Computed values

According to rev-vdW-DF2, SnGe3S2Se2 (Pm) has a mean electron mass of 0.23 electron masses.

According to vdW-DF-cx+U, Mg6SSe5 (Cm) has a mean electron mass of 0.21 electron masses.

At the DFT (PBE) level, HfSiC2 (P3m1, No. 156) shows a mean electron mass of 0.60 electron masses.

According to DFT (PBEsol), LaLuAl2O6 (I-42m, No. 121) (ε_[001] = +2.4%, uniaxial) has a mean electron mass of 0.71 electron masses.

According to r2SCAN meta-GGA, LuTaO4 (Cmmm, No. 65) (remark: doubtful) has a mean electron mass of 0.96 electron masses.

According to mBJ, dolomite CaMgC2O6 (R-3, No. 148) (remark: doubtful) has a mean electron mass of 3.02 electron masses.

At the DFT (PBEsol) level, CsKMnF6 (F-43m, No. 216) (remark: doubtful) shows a mean electron mass of 8.62 electron masses.

At the DFT (PBEsol) level, YSc2GaN4 (I-4m2) shows a mean electron mass of 0.25 electron masses.

According to revTPSS, tetragonal KSbF6 (P4_2/mcm, No. 132) (external pressure of 5 GPa) has a mean electron mass of 0.90 electron masses.

According to DFT (PBE), Li2BiNbO6 (R3) (-1% biaxial strain in the (10-10) plane) (remark: doubtful) has a mean electron mass of 0.78 electron masses.

At the DFT (PBEsol) level, BaPbHf2O6 (Pmm2) shows a mean electron mass of 0.92 electron masses.

At the r2SCAN meta-GGA level, In2AlP2As (P3m1, No. 156) shows a mean electron mass of 0.10 electron masses.